Simulation summary

Task: estimate the PBEsol result for Bi₂GaHf₆ in P6̄2m.
Answer: c33 148.2 GPa, c44 65.15 GPa, Hill-averaged Poisson ratio 0.301, speed of sound (longitudinal, polycrystalline) 3.754 km s⁻¹, polycrystalline shear wave velocity 2.004 km s⁻¹ and θD from the mean sound velocity 239.9 K

Q: What does PBEsol give for Sc₅SiTe₄ in I4/m?
A: The c33 is 178.5 GPa, the c44 is 26.99 GPa, the Hill-averaged Poisson ratio is 0.270, the speed of sound (longitudinal, polycrystalline) is 4.723 km s⁻¹, the polycrystalline shear wave velocity is 2.651 km s⁻¹ and the θD from the mean sound velocity is 306.3 K.

Task: estimate the PBEsol result for Ag₄BaAs₂ in P4₂/mnm.
Answer: c33 128.1 GPa, c44 36.79 GPa, Hill-averaged Poisson ratio 0.322, speed of sound (longitudinal, polycrystalline) 3.834 km s⁻¹, polycrystalline shear wave velocity 1.965 km s⁻¹ and θD from the mean sound velocity 239.3 K

Q: What does PBEsol give for Pt₃Ca₄ in R3̄m?
A: The c33 is 91.82 GPa, the c44 is 30.03 GPa, the Hill-averaged Poisson ratio is 0.305, the speed of sound (longitudinal, polycrystalline) is 3.558 km s⁻¹, the polycrystalline shear wave velocity is 1.885 km s⁻¹ and the θD from the mean sound velocity is 220.3 K.